Calculations on a C atom (bonded to O and 2 C, and to O of the surface) of intact adsorbed hexafluoroacetylacetone (enol) on bare (010) β-Ga2O3 (coverage 0.73 per nm²) with HSE06 ΔSCF on r2SCAN+rVV10 geometries (remark: not checked against measurements; the surface is metastable, as it has a lower form; at best metastable, as a reacted form is lower; a bond of the surface opens) yield a C 1s core-level shift (CLS) with respect to the C atom of the free Hhfac molecule that is bonded to O and 2 C and lies 1.23, 1.43 and 1.54 Å from its heavy neighbours of -0.01 eV.